Simulation summary

crystal; case; functional; remark; result
elementary step Al(N(CH3)3)(ads) → Al(ads) + N(CH3)3(ads) on the mixed Al/Ru-terminated RuAl(110) surface; -; r2SCAN+rVV10//rev-vdW-DF2; "this method puts whole depositions too far uphill; the slab's lower magnetic state isn't used"; energy change of the surface reaction, each species adsorbed on its own 0.23 eV
bare In0.5Ga0.5As(110) surface; "Cl atom (bonded to Hf; one of 2 alike) of intact adsorbed HfCl4, θ = 0.69 nm⁻²"; HSE06 ΔSCF on r2SCAN+rVV10 geometries; "its lab check passed, but had no case like this; the alloy is an ordered stand-in"; BE(Cl 2p3/2) relative to E_vac of the surface prior to adsorption (single-line experimental calibration) 203.61 eV
titanium on the aluminum sublattice at the (113)[1-10] symmetric tilt CSL boundary (Σ = 11) in the L1_2 phase of Al3Sc; Al-site substitution at the site of greatest compression, GB area per solute 1.11 nm²; DFT (r2SCAN); not checked against measurements; E_seg vs. substitutional solute in bulk Al3Sc (E_seg < 0: segregation favored) 0.11 eV
beta-Si3N4; C on the Si site paired with Ti on the Si site, lowest formation energy configuration for each q; DFT (r2SCAN); not checked against measurements; "Ω_rel at q = 0 -4.2 Å³; rate of change of formation energy with (001) in-plane biaxial tensile strain at charge 0 133 meV/%; rate of change of the formation energy with uniaxial-stress tensile strain along [100], q = 0, lowest value over orientations -42 meV/%; highest slope of formation energy vs. tensile strain among defect orientations, uniaxial stress along [100], charge 0 82 meV/%"
wurtzite Al0.67Sc0.33N with 2.08% Si on the cation sublattice and 2.08% C on the anion sublattice; fully relaxed, one Al31Sc16SiCN47 SQS, lowest unconstrained polarization switching pathway found for 48 f.u.; r2SCAN+rVV10; -; "saddle-point volume per cation site 23.26 Å³; c/a ratio at the transition state 1.521; calculated band gap (at the transition state) 3.02 eV"
atomic O on Si-terminated IrSi(011) (b < a < c setting) with 15.3 Si per nm² preadsorbed; 1.57 nm² surface supercell; optB88-vdW//rev-vdW-DF2; "the same calculation in rev-vdW-DF2 missed its lab check on clean surfaces; the layer is metastable"; "formation energy referenced to gas-phase H2O and H2 -1.60 eV; adsorption energy difference from the bare surface (positive if weaker) -1.67 eV"
Pt(111) (clean surface); ordered monolayer of the amine C12H27N (R-NH2 → RNH2*, R = dodecyl), coverage 3.75 molecules nm⁻², 1 per surface cell; rev-vdW-DF2; not checked against measurements; "reaction energy per molecule relative to the uncoated surface and gas-phase molecules (negative = favorable) -2.07 eV; grafting energy per unit area from the vapour onto the ungrafted surface (negative = favourable) -7.7 eV/nm²; Φ_bare 5.99 eV"
hydroxylated β-Ga2O3(010), with 5.8 terminal OH and 5.8 bridging OH per nm²; etch step *Ga + *OH + HF(g) + H2O(g) → *Ga-F + H2O(g) + H2O(g) (HF turning OH into H2O, with H2O as the proton's relay), 1.37 nm² cell; HSE06-D3(BJ)//r2SCAN+rVV10; the saddle covers only a later part of the step; calculated Eg of the thin slab at the TS, surface states included 4.65 eV
oxo-transfer reaction PtCl2(CO)2 + N2O → PtOCl2(CO)2 + N2 in the gas phase; -; transition-state theory with Eckart tunneling on ωB97M-V//ωB97X-D3(BJ); "this method missed its lab check on rates; a lower saddle may exist; needs a change of spin, so may be far slower; a path in another spin may be far faster; strong spin-orbit coupling is left out; a far lower saddle may exist"; "log10 of the triplet-channel high-pressure limiting rate coefficient in cm³ molecule⁻¹ s⁻¹ at 100 °C -56.5; log10 of the triplet-channel high-pressure limiting rate coefficient in cm³ molecule⁻¹ s⁻¹ at 200 °C -47.2; log10 of the triplet-channel high-pressure limiting rate coefficient in cm³ molecule⁻¹ s⁻¹ at 300 °C -41.1; log10 of the triplet-channel high-pressure limiting rate coefficient in cm³ molecule⁻¹ s⁻¹ at 400 °C -36.8"
α-cristobalite SiO2(101) slab bearing 4.9 single silanols (≡Si-OH) per square nanometer of surface; "band of the skeletal bend at N bonded to two C and Hf (mixed with the skeletal bend at Hf bonded to three N and two O; the 2nd highest in wavenumber of 3 such; 2 modes per cell) at the reacting site after the step O-H* + Hf(NEt2)4 → O-Hf(NEt2)3* + HNEt2, 1.6 nm² supercell"; r2SCAN+rVV10; "the product may have lower forms; less sure, as it couples to atoms that were held"; assigned motion's contribution to the vibrational band 47 %
hydroxylated m-HfO2(-111) with terminal and bridging OH coverages of 2.3 and 2.3 nm⁻²; "surface Hf atom (bonded to 7 O; 1.5 Å below the adsorbate-free surface's top heavy atom) beside intact adsorbed Ti(OMe)4, θ = 0.76 nm⁻²"; r2SCAN on r2SCAN+rVV10 geometries; a bond of the surface opens; "Q_Bader of Hf (ground state) 2.67 e; Bader charge of Hf with the core hole (hole charge included) 2.83 e"
reaction Ir(C2H4)2(acac)* → Ir(C2H4)2* + acac* on Ir(111) precovered with 11.2 Al per nm²; 1.61 nm² cell, acac: acetylacetonate; harmonic transition-state theory on RPBE//rev-vdW-DF2; "the surface itself rearranges; the search may have missed a lower arrangement of the layer; DFT didn't follow the whole path; may be too fast, as any rise to the separated fragments isn't counted"; log10 γ at 300 °C, γ = reaction probability per gas-surface collision 0.0